Crystal  Symmetry  System  Theory  Result
O6 Ru1 Sr2 Zr1  I4/m, tetragonal  -  PBEsol  cell parameter a 5.629 Å; c 8.073 Å; crystal density 6.018 g/cm³; ⟨d_NN⟩ 2.109 Å; shortest Zr–X distance (X in the first shell) 2.063 Å; maximum first-shell bond length around zirconium 2.065 Å
ordered InTe0.5Se0.25S0.25  P3m1, trigonal  -0.75% equibiaxial strain in (0001)  LDA  calculated band gap 0.16 eV
In1 Li1 O1  P4/mmm, tetragonal  under biaxial strain of -2.25% in the (001) plane, other dimensions fixed  SevenNet-l3i5 (machine-learned potential)  lowest zone-centre optic mode frequency (negative when imaginary) 123.3 cm⁻¹
ordered RbTa0.5Nb0.5O3  Fm-3m, cubic  at the lattice parameters of K2TaNbO6  PBEsol  conduction-band effective mass 0.38 mₑ